| Crystal | System | Functional | Remark | Result |
|---|---|---|---|---|
| α-cristobalite SiO2(101) slab terminated by 4.9 single Si–OH groups per nm² of surface | etch step (*NH)(*O)2SiF + HF(g) + H2O(g) → (*NH)(*O)SiF2 + *OH + H2O(g) (HF breaking the Si-O back bond, with H2O as the proton's relay; NH in place of one of the site's O neighbours), A_cell = 1.63 nm² | HSE06-D3(BJ)//r²SCAN+rVV10 with a CCSD(T) cluster correction | not checked against measurements | co-adsorption energy of the two reactant molecules (negative if bound) -1.07 eV; reaction energy from separated reactants to separated products 0.28 eV; ΔE (separated reactants → adsorbed products) -0.41 eV |
| polar orthorhombic HfO2 (space group 29) with cation-site Sc at 12.5% and compensating O vacancies on 3.12% of the O sublattice | no applied stress, Hf28Sc4O62 quasirandom supercell (one configuration), homogeneous reversal via polar-spacer layer interchange | r2SCAN meta-GGA | the same calculation in r2SCAN+rVV10 missed its lab check; real films switch at far lower fields | homogeneous-switching coercive field from the path's steepest slope, forward 11.3 MV/cm; intrinsic coercive field for backward switching, from the steepest slope of the energy path 12.0 MV/cm |